With PBE0-D3(BJ), we obtain for gaseous Zn(MeCp)2 a r$_{min}$(Zn–C), centre to ligand of 1.973 Å, a longest Zn–C distance from central atom to ligand of 3.294 Å, an IAO partial charge of the central Zn atom of 1.45 e and an atoms-in-molecules (AIM) charge of the central Zn atom of 0.94 e.
Calculations on breakdown of Si(CH$_3$)$_2$(OH) already adsorbed on tungsten (110) into Si(CH$_3$)(OH)* and CH$_3$* with rev-vdW-DF2 (remark: this method missed its lab check) yield an E$_{TS}$ − E$_{IS}$, with the adsorbed reactant as initial state of 0.56 eV.